First-principles data

Formula & Space group & System & Theory & Remark & Formation energy per atom [eV/atom] \\
\hline
MgSiAs$_2$ & Pna2$_1$ & - & MACE-MPA-0 (machine-learned potential) & - & -0.31 \\
TaPtS$_4$ & P2/m & - & LDA & doubtful: it includes the strain energy of another functional's geometry & -0.72 \\
Hf$_6$TaC$_4$N$_3$ & R3m & - & GGA-PBEsol & - & -1.33 \\
NbWS$_4$ & - & atomically thin sheet & r²SCAN & doubtful: it includes the strain energy of another functional's geometry & -1.03 \\